Calculations on the reaction Ru(Cp)* + O* → Ru(cyclo[CCHCHCHCH])* + OH* on Ru(10-15) with optB88-vdW//rev-vdW-DF2 (remark: this method puts whole depositions too far uphill) yield a surface reaction energy ΔE, each adsorbate in its own cell of 0.49 eV.